First-principles data

| compound | case | functional | remark | thermochemical threshold Eth(0 K) [eV] |
|---|---|---|---|---|
| formation of the CuCl⁺/OH⁻ ion pair in electron collisions with free CuCl(OH) molecules | - | PBE0-D3(BJ)//ωB97X-D3(BJ) | not checked against measurements | 10.96 |
| dissociative electron attachment to gas-phase GaH₂(OH) yielding GaH(OH)⁻ + H | - | r2SCAN-D4//ωB97X-D3(BJ) | not checked against measurements | 1.92 |
| gas-phase dissociative electron attachment e⁻ + iPrNH2 → iPr + NH2⁻ | parent molecule: isopropylamine | PBE0-D3(BJ)//ωB97X-D3(BJ) | not checked against measurements | 2.91 |
| gas-phase dissociative ionization e⁻ + ZrCl3(NEtMe) → ZrCl3⁺ + NEtMe + 2 e⁻ | - | PBE0-D3(BJ)//ωB97X-D3(BJ) | not checked against measurements | 11.59 |
| electron-induced loss of a singly charged chlorine cation from gas-phase MoOClI leaving neutral MoOI and 2 free electrons | - | ωB97M-V//ωB97X-D3(BJ) | not checked against measurements | 17.43 |
| gas-phase ion-pair formation e⁻ + Zr(vinyl)4 → Zr(vinyl)3⁺ (rearranged) + C2H3⁻ + e⁻ | - | ωB97M-V//ωB97X-D3(BJ) | not checked against measurements | 8.21 |
| reaction ZrCl₃(NCO)(g) + e⁻ → ZrCl₃(g) + NCO⁻(g) | - | ωB97M-V//ωB97X-D3(BJ) | not checked against measurements | 1.48 |
| the gas-phase ion-pair formation e⁻ + PGMEA → CH3OCH2CH(CH3)OCO⁺ (as loosely held pieces) + CH3⁻ + e⁻ | parent molecule: 1-methoxy-2-propyl acetate | PBE0-D3(BJ)//ωB97X-D3(BJ) | not checked against measurements | 9.97 |
| gas-phase dissociative electron attachment e⁻ + InMe(OtBu) → InMe⁻ + OtBu | - | r2SCAN-D4//ωB97X-D3(BJ) | not checked against measurements | 1.72 |
| the gas-phase dissociative electron attachment e⁻ + BMe2(OH2) → BMe(OH2) + CH3⁻ | - | ωB97M-V//ωB97X-D3(BJ) | not checked against measurements; a ligand is only loosely held, with no true bond | 3.08 |
| gas-phase dissociative electron attachment e⁻ + SiMe2(NCO) → SiMe(NCO) + CH3⁻ | - | PBE0-D3(BJ)//ωB97X-D3(BJ) | not checked against measurements | 2.63 |
| gas-phase ion-pair formation e⁻ + tBuOH → (CH3)2COH⁺ + CH3⁻ + e⁻ | parent molecule: tert-butanol | ωB97M-V//ωB97X-D3(BJ) | not checked against measurements | 9.60 |
| gas-phase ion-pair formation e⁻ + dmp → CH2NMe2⁻ + C2H4⁺ + e⁻ | parent molecule: 3-dimethylaminopropyl radical | r2SCAN-D4//ωB97X-D3(BJ) | not checked against measurements | 11.26 |
| gas-phase dissociative ionization e⁻ + ZnH(SMe) → ZnH + SMe⁺ + 2 e⁻ | - | r2SCAN-D4//ωB97X-D3(BJ) | not checked against measurements | 12.34 |
| gas-phase ion-pair formation e⁻ + GaH2Et → GaHEt⁺ + H⁻ + e⁻ | - | ωB97M-V//ωB97X-D3(BJ) | not checked against measurements | 8.93 |
| gas-phase dissociative ionization e⁻ + BCl3(NMe3) → BCl2(NMe3) + Cl⁺ + 2 e⁻ | - | B2GP-PLYP-D3(BJ)//ωB97X-D3(BJ) | not checked against measurements | 17.79 |